Simulation summary

- wurtzite AlSb [P63mc, no. 186], start: r²SCAN: G0W0 from r2SCAN smallest direct quasiparticle gap from G0W0 on top of r2SCAN 1.90 eV, direct QP gap minus fundamental QP gap (G_0W_0 from r2SCAN) 0.00 eV; vs measured: AlSb (zincblende, F-43m): smallest direct gap = 2.3 eV (295 K, critical point E0, electroreflectance)